Computed values

Compound; Case; Theory; Remark; ¹⁷O NMR quadrupolar coupling parameter C_Q [MHz]; Quadrupolar asymmetry parameter η_Q
InGaZnO4 (amorphous, quench rate = 270 K/ps); "O atom (bonded to 2 In, 1 Ga and 1 Zn; 2.55 Å from the defect) at an O vacancy holding one H (charge +1; as H on metal; the missing O was bonded to 2 In and 2 Ga; nearest metals Ga at 1.8 Å, In at 2.1 Å, Ga at 2.3 Å, In at 2.5 Å and In at 3.6 Å)"; DFT (r2SCAN); "such values missed their lab check; a learned potential made the glass"; 4.03; 0.56